Simulation summary

Cs2CuF6 [Fm-3m] (-4.5% biaxial strain in the (001) plane) was studied in PBEsol (remark: doubtful), where its minimum first-shell distance around F equals 1.803 Å, its maximum first-shell F–neighbour separation r_max equals 1.916 Å and its strain component in the direction normal to (001) equals 6.672 %.
Within r2SCAN, Li4Co3OF8 [Cm] is found to have a minimum first-shell distance around F of 1.931 Å and a maximum first-shell F–neighbour separation r_max of 2.216 Å.